DFT results

When a (001) slab of monoclinic Ba5Bi2O9(O2) [C2] (top layer half a layer of O, then Ba, O and O and, on the other side, top layer half a layer of O, then Ba, O and 2 O) is calculated with r²SCAN, the mean surface energy is 0.59 J/m², the filled surface states above valence top is 0.29 eV, the empty surface states below conduction bottom is 0.15 eV and the mean tensile surface stress averaged over directions is 0.7 N/m.
When tetragonal Co5Al4Ge (100) [P4/mmm] (top layer 5 Co, then Al4Ge and, on the other side, top layer Al4Ge, then 5 Co) is calculated with r²SCAN, the mean surface energy is 2.51 J/m² and the mean tensile surface stress averaged over directions is 2.4 N/m.